Simulation summary

Crystal; Space group; System; Method; Remark; m_e* [m_e]
ZrGe2O6; C222; -; revPBE; -; 1.05
Ta2YLaO8; P2, No. 3; -; PBEsol; -; 1.63
ordered ZnSe0.5Te0.25S0.25; I-42m, No. 121; -; GLLB-SC; -; 0.13
Na4Au2SbAs; Amm2; -; revPBE+D3(BJ); doubtful: the gap is so narrow that the bands may be inverted; 0.24
SnHfGeSiO8; P-1, No. 2; -; PBE; -; 0.33
ordered Sn0.5Ge0.5Se; Pmc21, No. 26; freestanding sheet, 2 layers; SCAN; -; 0.36
Sr4TeS3; Pm-3m; -; PBEsol; -; 0.37
BiYSSe2; R3m, No. 160; -; PBE+D3(BJ); -; 0.27